First-principles data

We ran HSE06 hybrid DFT on LiAgIn2Se4 (No. 82) and found that its calculated energy band gap is 1.8 eV.
We ran GGA-PBE on CsIr2O6 (No. 227) and found that its mass density is 7.63 g cm⁻³, its decomposition energy (negative if stable) is -123 meV per atom, its E_coh per atom is 4.74 eV atom⁻¹ and its DOS(E_F) is 0.80 per eV per atom.
We ran r2SCAN+U+rVV10 on CrVO4-type VPO4 (No. 63) and found that its mass density is 3.81 g cm⁻³.
We ran r2SCAN meta-GGA on Hg2As2PBr (No. 15) and found that its r2SCAN high-frequency relative permittivity is 11.07.